Ca4 Nb2 O9 (space group P6₃/m, hexagonal) by MACE-MPA-0 (machine-learned potential) -> formation energy per atom -3.1 eV/atom
Cd4SnS5 (space group I4/mmm) by DFT (PBEsol) -> volume per atom 20 A^3/atom
Ca1 Cl1 In1 O2 (space group C2/m, monoclinic) by r2SCAN+D3(BJ)-ATM -> computed E_gap 3.5 eV
MgHg3SeTe3 (space group R3m), -0.8% biaxial strain in the (0001) plane by DFT (r2SCAN) -> out-of-plane strain normal to (0001) 0.677 %
Al1 Ga1 Ru3 W1 (space group I4/mmm, tetragonal) by DFT (r2SCAN) -> formation energy per atom -0.4 eV/atom
S2 Se4 Sn1 Zr2 (space group P3m1, trigonal), +2.4% strain applied along the [11-20] axis by rVV10 (remark: without LO-TO splitting) -> ω_max(Γ) 298 cm^-1
Mg1 O6 Sn1 Y2 (space group R-3, rhombohedral) by DFT-LDA -> volume per atom 12 A^3/atom
LaPd2Ag3 (space group P6/mmm) by OFR2 -> formation energy per atom -0.4 eV/atom
austenite Mn₂NiGa by PET-OMat-S (machine-learned potential) -> formation energy per atom -0.2 eV/atom
Ba1 P2 Ta1 (space group R-3m, rhombohedral) by hybrid DFT (HSE06) -> elastic stiffness c13 65.49 GPa, elastic stiffness c33 183.1 GPa, elastic stiffness c44 82.04 GPa, polycrystalline Poisson's ratio ν (Hill average) 0.252, polycrystalline longitudinal sound velocity 4.814 km/s, polycrystalline shear wave velocity 2.771 km/s
Ge3STe5 (space group P3m1) by hybrid DFT (HSE06) (remark: doubtful) -> average DOS within approximately ±0.2 eV of the Fermi level 0.387 states/eV per atom
SnGe5Pb2 (space group Cmm2) by DFT (PBEsol) -> bulk elastic modulus 48 GPa